[DFT-r2SCAN] Ti2TaVN2 (P4mm): density = 8.247 g/cm³, mean distance to the nearest neighbour = 2.014 Å, mean distance from V to its nearest neighbour = 1.926 Å, mean distance from Ta to its nearest neighbour = 2.093 Å